{"formula": "2H-WSe2:Sb (P63/mmc, 6.25% Se-site substitution, [Sb] = 2.0×10²¹ cm⁻³)", "case": "bulk layered structure, periodically repeated neutral impurities, r2SCAN+rVV10 lattice of the pure host, spin-orbit coupling not included", "xc": "r2SCAN on r2SCAN+rVV10 geometries", "remark": "the same calculation in HSE06 missed its lab check", "conductivity effective mass along c for the undoped host with rigid bands at the same hole concentration [m_e]": 1.45, "optical effective mass perpendicular to the c axis of the undoped host in the rigid-band approximation at the same hole concentration [m_e]": 0.760}
{"formula": "InAlP2 (P-4m2) with Zn on 12.5% of the In sites (1.4×10²¹ cm⁻³)", "case": "ordered alloy, periodic array of neutral dopants, at the undoped r2SCAN lattice, no spin-orbit coupling", "xc": "TASK on r2SCAN geometries", "remark": "the same calculation in HSE06 missed its lab check", "conductivity effective mass along c for the undoped host with rigid bands at the same hole concentration [m_e]": 0.706, "optical effective mass perpendicular to the c axis of the undoped host in the rigid-band approximation at the same hole concentration [m_e]": 0.662}
{"formula": "HfS2 (P-3m1) with Br on 2.08% of the S sites (6.2×10²⁰ cm⁻³)", "case": "bulk layered crystal, periodic array of neutral dopants, at the undoped r2SCAN+rVV10 lattice, no spin-orbit coupling", "xc": "r2SCAN on r2SCAN+rVV10 geometries", "remark": "the same calculation in HSE06 missed its lab check", "m*_opt ∥ c (undoped host, rigid bands, same n) [m_e]": 3.53, "rigid-band optical mass m*_opt perpendicular to c of the undoped crystal at matched electron density [m_e]": 0.498}
{"formula": "Si-doped InAlP2 (P-4m2, 3.12% of Al sites substituted, 3.4×10²⁰ cm⁻³)", "case": "ordered alloy phase, periodic dopants in the neutral charge state, undoped r2SCAN lattice vectors, spin-orbit effects omitted", "xc": "r2SCAN", "remark": "the same calculation in HSE06 missed its lab check", "m*_opt ∥ c (undoped host, rigid bands, same n) [m_e]": 0.318, "rigid-band optical mass m*_opt perpendicular to c of the undoped crystal at matched electron density [m_e]": 0.517}
{"formula": "HfS2 (P-3m1) with 1.04% of the S sites occupied by N (3.1×10²⁰ cm⁻³)", "case": "bulk layered structure, periodically repeated neutral impurities, r2SCAN+rVV10 lattice of the pure host, spin-orbit coupling not included", "xc": "r2SCAN on r2SCAN+rVV10 geometries", "remark": "the same calculation in HSE06 missed its lab check", "conductivity effective mass along c for the undoped host with rigid bands at the same hole concentration [m_e]": 0.353, "optical effective mass perpendicular to the c axis of the undoped host in the rigid-band approximation at the same hole concentration [m_e]": 2.38}
{"formula": "Zn-doped GaAlAs2 (P-4m2, 3.12% of Al sites substituted, 3.4×10²⁰ cm⁻³)", "case": "ordered alloy phase, periodic dopants in the neutral charge state, undoped r2SCAN lattice vectors, spin-orbit effects omitted", "xc": "LAK on r2SCAN geometries", "remark": "the same calculation in HSE06 missed its lab check", "conductivity effective mass along c for the undoped host with rigid bands at the same hole concentration [m_e]": 0.482, "optical effective mass perpendicular to the c axis of the undoped host in the rigid-band approximation at the same hole concentration [m_e]": 0.484}
{"formula": "rhombohedral InGaZnO4 (R3m) with Lu substituting for 11.1% of the Zn (1.4×10²¹ dopants per cm³)", "case": "layered Ga/Zn ordering, periodically repeated neutral impurities, r2SCAN lattice of the pure host crystal, spin-orbit coupling not included", "xc": "LAK on r2SCAN geometries", "remark": "the same calculation in HSE06 missed its lab check", "m*_opt ∥ c (undoped host, rigid bands, same n) [m_e]": 0.518, "rigid-band optical mass m*_opt perpendicular to c of the undoped crystal at matched electron density [m_e]": 0.444}
{"formula": "Hf-substituted GaN (P63mc, Ga-site dopant fraction 1.39%, dopant density 6.1×10²⁰ cm⁻³)", "case": "periodically repeated neutral dopants, lattice constants fixed at the undoped r2SCAN values, no SOC", "xc": "TASK on r2SCAN geometries", "remark": "the same calculation in HSE06 missed its lab check", "m*_opt ∥ c (undoped host, rigid bands, same n) [m_e]": 0.333, "rigid-band optical mass m*_opt perpendicular to c of the undoped crystal at matched electron density [m_e]": 0.379}
{"formula": "Sc-substituted ZnO (P63mc, Zn-site dopant fraction 1.39%, dopant density 5.9×10²⁰ cm⁻³)", "case": "periodically repeated neutral dopants, lattice constants fixed at the undoped r2SCAN values, no SOC", "xc": "TASK on r2SCAN geometries", "remark": "the same calculation in HSE06 missed its lab check", "m*_opt ∥ c (undoped host, rigid bands, same n) [m_e]": 0.386, "rigid-band optical mass m*_opt perpendicular to c of the undoped crystal at matched electron density [m_e]": 0.404}
{"formula": "InN (P63mc) with C on 1.39% of the In sites (4.5×10²⁰ cm⁻³)", "case": "periodic array of neutral dopants, at the undoped r2SCAN lattice, site symmetry m, no spin-orbit coupling", "xc": "TASK on r2SCAN geometries", "remark": "the same calculation in HSE06 missed its lab check", "m*_opt ∥ c (undoped host, rigid bands, same n) [m_e]": 0.288, "rigid-band optical mass m*_opt perpendicular to c of the undoped crystal at matched electron density [m_e]": 0.318}
{"formula": "γ-InSe in space group R3m with Zn on 3.12% of its In sites, N(Zn) = 5.3×10²⁰ cm⁻³", "case": "3D bulk layered phase, charge-neutral ordered dopants, site bonded to 3 Se and 1 In, lower half of its layer along z, undoped r2SCAN+rVV10 cell, 3m dopant site, no spin-orbit", "xc": "TASK on r2SCAN+rVV10 geometries", "remark": "the same calculation in HSE06 missed its lab check; another form is close in energy, and other methods may prefer it", "conductivity effective mass along c for the undoped host with rigid bands at the same hole concentration [m_e]": 0.273, "optical effective mass perpendicular to the c axis of the undoped host in the rigid-band approximation at the same hole concentration [m_e]": 1.32}
{"formula": "Tl-doped Si3Ge (P-4m2, 2.08% of Si sites substituted, 7.5×10²⁰ cm⁻³)", "case": "ordered alloy, charge-neutral dopants repeated periodically, Si_2Ge_2-coordinated site, cell at the pristine-host r2SCAN lattice, site symmetry mm2 (C2v), spin-orbit omitted", "xc": "HSE06 on r2SCAN geometries", "remark": "this method missed its lab check; another form is close in energy, and other methods may prefer it", "conductivity effective mass along c for the undoped host with rigid bands at the same hole concentration [m_e]": 0.347, "optical effective mass perpendicular to the c axis of the undoped host in the rigid-band approximation at the same hole concentration [m_e]": 0.349}
{"formula": "Cd-substituted γ-InSe (R3m, 6.25% Cd on the In site, 1.1×10²¹ cm⁻³)", "case": "3D bulk layered phase, charge-neutral ordered dopants, site bonded to 3 Se and 1 In, lower half of its layer along z, undoped r2SCAN+rVV10 cell, 3m dopant site, no spin-orbit", "xc": "LAK on r2SCAN+rVV10 geometries", "remark": "the same calculation in HSE06 missed its lab check; another form is close in energy, and other methods may prefer it", "conductivity effective mass along c for the undoped host with rigid bands at the same hole concentration [m_e]": 0.335, "optical effective mass perpendicular to the c axis of the undoped host in the rigid-band approximation at the same hole concentration [m_e]": 1.39}
{"formula": "As-doped ZnO (P63mc, 6.25% of Zn sites substituted, 2.6×10²¹ cm⁻³)", "case": "periodic array of neutral dopants, undoped r2SCAN lattice, site symmetry m, no SOC", "xc": "HSE06 on r2SCAN geometries", "remark": "this method missed its lab check", "m*_opt ∥ c (undoped host, rigid bands, same n) [m_e]": 0.538, "rigid-band optical mass m*_opt perpendicular to c of the undoped crystal at matched electron density [m_e]": 0.557}
{"formula": "Ta-substituted ZnO (P63mc, Zn-site dopant fraction 1.39%, dopant density 5.9×10²⁰ cm⁻³)", "case": "neutral impurities periodically arranged on sites of 3m symmetry, undoped crystal's r2SCAN cell dimensions, no spin-orbit interaction", "xc": "TASK on r2SCAN geometries", "remark": "the same calculation in HSE06 missed its lab check; another form is close in energy, and other methods may prefer it", "m*_opt ∥ c (undoped host, rigid bands, same n) [m_e]": 0.386, "rigid-band optical mass m*_opt perpendicular to c of the undoped crystal at matched electron density [m_e]": 0.404}
{"formula": "α-Ga2O3 (R-3c) with Zr at 3.12% of the Ga positions and a dopant density of 1.3 × 10²¹ /cm³", "case": "periodically repeated neutral dopants, lattice constants fixed at the undoped r2SCAN values, no SOC", "xc": "LAK on r2SCAN geometries", "remark": "the same calculation in HSE06 missed its lab check", "m*_opt ∥ c (undoped host, rigid bands, same n) [m_e]": 0.455, "rigid-band optical mass m*_opt perpendicular to c of the undoped crystal at matched electron density [m_e]": 0.430}